* ordered PdGe0.5Si0.5 in Pmn2_1, #31: PET-OMAD-S (machine-learned potential) lowest q = 0 optical phonon frequency ν_opt (minus sign if imaginary) 94.58 1/cm
* Cu-Zn-Al compound CuZnAl4 in I422, #97: PET-OMAD-S (machine-learned potential) lowest q = 0 optical phonon frequency ν_opt (minus sign if imaginary) 113.8 1/cm